{"compound": "Y2Ru2O7 (211) surface", "space_group": "Fd-3m", "method": "DFT (r2SCAN)", "surface energy per unit area [J m-2]": 1.8}
{"compound": "α-Zr (11-23) surface", "expt.": "Zr (α (hcp), P63/mmc): mean surface energy = 1.9 J/m²", "method": "DFT (r2SCAN)", "surface energy per unit area [J m-2]": 1.9}
{"compound": "SnB2O3F2", "space_group": "P31m", "system": "(10-12) surface", "method": "DFT (r2SCAN)", "surface energy per unit area [J m-2]": 0.5}
{"compound": "Cs12SrHg11Sb12Se36 (111) surface", "space_group": "Cm", "method": "DFT (r2SCAN)", "remark": "perhaps lowered by a distortion", "surface energy per unit area [J m-2]": 0.2}
{"compound": "AgPt5S8 (111) surface", "space_group": "F-43m", "method": "DFT (r2SCAN)", "surface energy per unit area [J m-2]": 0.7}
{"compound": "TlCu4S3 (001) surface", "space_group": "P4/mmm", "system": "alternative slab cut", "method": "DFT (PBEsol)", "surface energy per unit area [J m-2]": 0.4}
{"compound": "Sc7Si2Te2", "space_group": "Imm2", "system": "(051) surface", "method": "r²SCAN+rVV10", "surface energy per unit area [J m-2]": 1.1}
{"compound": "IrBi2 (100) surface", "space_group": "P21/c", "method": "r²SCAN+rVV10", "surface energy per unit area [J m-2]": 1.1}